When the gas-phase dissociation WF(OH) → W(OH) + F is calculated with ωB97M-V//ωB97X-D3(BJ) (remark: not checked against measurements; a ground state's spin is unsure), the energy required to break the bond at T = 0 K is 6.40 eV.

We ran scalar-relativistic r2SCAN on a two-atom system of uncharged B and Al in free space (lowest state found, E(AB) − E(A) − E(B)) (remark: not checked against measurements) and found that its interaction energy at a separation of 0.7 Å is 75.46 eV, its interaction energy at a separation of 0.8 Å is 49.75 eV, its interaction energy at a separation of 0.9 Å is 34.21 eV, its interaction energy at a separation of 1 Å is 23.88 eV, its interaction energy at a separation of 1.1 Å is 16.45 eV and its interaction energy at a separation of 1.2 Å is 10.93 eV.

When an O atom (bonded to 2 In, 1 Ga and 1 Zn; 2.83 Å from the defect) at interstitial H (charge -1; as H on metal; nearest metals Zn at 1.7 Å, Zn at 1.7 Å, In at 2.6 Å, Ga at 3.3 Å and Zn at 3.3 Å) in amorphous InGaZnO$_4$ (a-InGaZnO$_4$) is calculated with r2SCAN meta-GGA (remark: such values missed their lab check; a learned potential made the glass; usually not the lowest form at this charge), the ¹⁷O quadrupolar coupling constant C_Q is -2.42 MHz and the η (EFG) is 0.09.

We ran one-shot HSE06 on r2SCAN+rVV10 orbitals and geometries on an isolated slab with 5 metal-atom layers built from bulk P42/nmc HfO$_2$ in the (101) orientation (top and bottom surfaces each with 1 NH$_3$ added per 45 Å², Miller indices of the 3.6 × 3.6 × 5.2 Å cell) (remark: not checked against measurements; it may have no barrier to the lower form; sensitive to the arrangement of H; only metastable; the k-mesh can miss a band edge) and found that its ionization energy averaged over both surfaces is 6.52 eV, its electron affinity averaged over both surfaces is 0.56 eV and its computed VBM–CBM gap (counting any surface states) is 5.96 eV.